Simulation summary

rev-vdW-DF2 gives Si-terminated hexagonal MoSi2(10-11) with adsorbed SiI3N(CH3)2 a vibrational zero-point energy change accompanying adsorption of 0.02 eV, a total net Bader charge summed over the adsorbate atoms of 0.04 e, a work function shift on adsorption at 1 adsorbate per 1.07 nm² of -0.35 eV and an upper end of the adsorbate's harmonic vibrational spectrum of 3027 cm⁻¹.

PBEsol + Boltzmann transport with a constant mean free path predicts that Mg2Ni3Si [R-3m, rhombohedral] (cell and coordinates from the r²SCAN meta-GGA) (remark: the same calculation in r2SCAN missed its lab check; a component's sign depends on the scattering that is assumed; so anisotropic that a polycrystal's value can lie far from the mean) has a weak-field ordinary Hall coefficient at 295 K with the magnetic field along the a axis of 2.42 ×10⁻¹⁰ m³/C, a low-field ordinary Hall coefficient RH at 295 K for B ∥ c of 3.67 ×10⁻¹⁰ m³/C and a 295 K ordinary Hall coeff. (low field, avg. over directions, − for electrons, + for holes) of 2.84 ×10⁻¹⁰ m³/C.

TASK gives a two-Si-backed N dangling-bond trap near the Si3N4-on-Si(001) interface (0.1 Å into the a-Si3N4 from interface 2) (remark: one site in one model; one charge is only metastable; the same calculation in HSE06 missed its lab check) an ε(+1/0) − E_VBM, Si of -1.95 eV.

ωB97M-V/SMD//B3LYP-D4 with no outer waters predicts that the aqueous conversion of [Ga(C2H8N2)2(H2O)2]³⁺ (octahedral, singlet, ligand bound by 4 amine N) to [Ga(C2H8N2)(C2H9N2)(OH)(H2O)2]³⁺ (octahedral, singlet, ligand bound by 3 amine N, protonated at amine N) (balanced by liquid water; ligand, in any protonation state: ethylenediamine) (remark: not checked against measurements) has a standard Gibbs energy change (ΔG°, 25 °C) of 18.6 kJ mol⁻¹.

RPBE//r2SCAN+rVV10 gives the reaction 1/2 O2(g) → O(surface) on O-adsorbed diamond(100) (θ = 7.9 O/nm², clean starting surface: 2×1, symmetric dimers) (1.01 nm² surface cell) (remark: r2SCAN+rVV10 missed its lab check on metals; a rebuilt layer, which a real surface needn't reach; r2SCAN+rVV10's magnetism here may be an artefact) an average ΔE of reaction over the coverage range from zero to the present coverage of -2.38 eV and an average reaction energy from 4.0 per nm² to this coverage of -2.20 eV.

r²SCAN gives Si vacancy in HfSi [Pnma] an Ω_rel (supercell size: 192 sites) of -3.1 Å^3 and a distance from the vacancy to the nearest Si atom of 2.33 Å.

transition-state theory on optB88-vdW//r2SCAN+rVV10 predicts that the reaction SiMe3Cl → SiMe3* + Cl* (SiMe3Cl = chlorotrimethylsilane) on bare ruthenium(0001) (1.01 nm² surface unit cell, gas-phase pressure of 10 Pa) (remark: r2SCAN+rVV10 missed its lab check on sticking probabilities; with estimated vibrations) has a log10 of the rate constant from the adsorbed state in s⁻¹ at 250 °C of 5.9.

HSE06 predicts that a Ru_{C} center in 4H-SiC (at the 2a Wyckoff position with 4 Si nearest neighbours, average distance 1.89 Å) has a nearest-neighbour Ru–Si distance, charge state +2 of 2.21 Å, a ruthenium displacement from the lattice site in the +2 charge state of 0.91 Å, a nearest-neighbour Ru–Si distance, charge state +1 of 2.21 Å, a ruthenium displacement from the lattice site in the +1 charge state of 0.62 Å, a nearest-neighbour Ru–Si distance, charge state 0 of 2.15 Å and a ruthenium displacement from the lattice site in the 0 charge state of 0.10 Å.

RPBE//rev-vdW-DF2 gives PF2* → PF* + F* on Co(0001) an energy barrier for the surface reaction from the adsorbed initial state of 0.88 eV.

r2SCAN+rVV10 predicts that bis(cyclopentadienyl)cobalt adsorbed on a full inhibitor layer of aniline (bound by aniline → C6H6N* + ½ H2; 5.4 per nm²), less one molecule per cell, on bare Cu(111) (1.48 nm² cell) (remark: not checked against measurements) has a molecular E_ads, negative for exothermic adsorption of -0.75 eV.

HSE06 on r2SCAN geometries gives a single In interstitial in H-free a-SiOC containing 9% C (in charge state +1, EF = (E_VBM + E_CBM)/2, averaged over the most favourable site per cell) (remark: not checked against measurements; the glass is a bond-switching model) a solution energy relative to an isolated In atom of -1.95 eV.

PBEsol on r2SCAN geometries predicts that He interstitial at the (112) coherent twin boundary in Ta [Im-3m, cubic] (after a lateral shift from the ideal structure) (remark: not checked against measurements; may not be converged with the cell's size) has a ΔE_seg, most favourable site in the fault, negative values favouring segregation of 0.034 eV.

r2SCAN-D4//ωB97X-D3(BJ) gives gaseous SnH(CF3) (name: hydrido(trifluoromethyl)tin) (remark: not checked against measurements) a vertical ionization energy of 9.25 eV, a first adiabatic ionization energy of 8.78 eV, an EA_v of 1.75 eV, an EA_adiab of 1.87 eV and a vertical electron detachment energy of the anion of 1.90 eV.

r²SCAN predicts that an O atom (bonded to 1 In and 3 Zn at 1.97 to 2.06 Å) in amorphous indium zinc oxide with an atomic In:Zn ratio of 1:5 (quenched structure 1, no defects) (remark: such values missed their lab check; a learned potential made the glass; the sign means little, as η is near 1) has an electric quadrupole coupling constant C_Q of the O-17 nucleus of -2.26 MHz and a quadrupole asymmetry parameter η of 0.93.

transition-state theory on r2SCAN+rVV10 gives MoCl5 adsorbed on a full inhibitor layer of trichloro(propyl)silane (bound by Si(nPr)Cl3 → SiC3H7Cl2* + Cl*; 1.7 per nm²), less one molecule per cell, on TiN (100), bare (1.78 nm² supercell) (remark: not checked against measurements; its electronic state is in doubt; with estimated vibrations) an Ea(molecular desorption, 400 °C) in the Arrhenius rate law of 5.69 eV, a log10 of the attempt frequency for molecular desorption in s⁻¹ at 400 °C of 19.3, a log10 k_des (k_des in s⁻¹) for desorption of the intact molecule at 250 °C of -35.5, a log10 k_des (k_des in s⁻¹) for desorption of the intact molecule at 400 °C of -23.3 and a log10 k_des (k_des in s⁻¹) for desorption of the intact molecule at 550 °C of -15.6.

PBEsol + a Boltzmann size-effect model gives MoPt2 [Immm, orthorhombic] ((001) single crystal, in-plane transport perpendicular to [100], fully diffuse surface scattering (p = 0)) (remark: not checked against measurements; its bulk resistivity comes from a calculation that missed its lab check; the lattice has imaginary phonons at 295 K in one or more functionals) a thin-film resistivity at 295 K and 5 nm thickness of 26.9 micro-ohm cm, a thin-film resistivity at 295 K and 10 nm thickness of 22.2 micro-ohm cm and a thin-film resistivity at 295 K and 20 nm thickness of 19.8 micro-ohm cm.